Computed values

r²SCAN+rVV10 predicts that Fm-3m TiN(100) on Fm-3m ZrN(100) has a work of separation of 1.24 J/m², a shortest interatomic distance across the interface of 2.17 angstrom and a contact potential difference V_CPD of 0.654 eV. r²SCAN+rVV10 gives the V (110)/TiO2-terminated BaTiO3 (001) interface an interlayer distance at the interface of 1.50 angstrom. r²SCAN+rVV10 with HSE06 band edges gives Si2CN4 (100) on CuInSe2 (110) a valence band discontinuity ΔE_v (positive if higher in Si2CN4) of -1.40 eV and a conduction band discontinuity ΔE_c (positive if higher in Si2CN4) of 3.62 eV. r²SCAN+rVV10 gives AlGa3N4 (010) [wurtzite (11-20)] with a cubic ZnS (100) overlayer a work of separation of 1.67 J/m², a shortest interatomic distance across the interface of 1.92 angstrom and an interface dipole potential step ΔV of -0.605 eV. r²SCAN+rVV10 with HSE06 band edges predicts that BaHCl (001) on hexagonal BN (0001) has a valence band discontinuity ΔE_v (positive if higher in BaHCl) of 0.553 eV and a conduction band discontinuity ΔE_c (positive if higher in BaHCl) of -0.531 eV. r²SCAN predicts that TlInO2(OH)2 (Pm) has a net spin moment of 0.00 μB per atom. r²SCAN gives Sr4PbTi3O12 (Cm) a bulk modulus B_0 of 144 GPa. PBEsol predicts that the (1 3 1) face of Cr5B6 (Cmmm) (nonmagnetic calculation) has a work function Φ of 5.11 eV. r²SCAN+rVV10 predicts that TaRu (110) with a Mo (100) overlayer, fit 4 has a work of separation of 5.56 J/m², a shortest interatomic distance across the interface of 2.57 angstrom and a contact potential difference V_CPD of -0.491 eV. r²SCAN+rVV10 with HSE06 band edges gives SrF2 (110) on YSF (10-10), fit 2 a valence band discontinuity ΔE_v (positive if higher in SrF2) of -2.80 eV and a conduction band discontinuity ΔE_c (positive if higher in SrF2) of 2.74 eV. HSE06 + SOC gives In0.25Ga0.75As0.6875Sb0.3125/AlAs0.125Sb0.875 on InP(001) a conduction band discontinuity ΔE_c (positive if higher in AlAs0.125Sb0.875) of 0.628 eV, a valence band discontinuity ΔE_v (positive if higher in In0.25Ga0.75As0.6875Sb0.3125) of -0.000997 eV, a computed bandgap of In0.25Ga0.75As0.6875Sb0.3125 of 0.550 eV and a computed bandgap of AlAs0.125Sb0.875 of 1.18 eV. r²SCAN predicts that Ir4Zn2GaAl (P4/mmm) has a volume per atom of 13.5 Å^3/atom.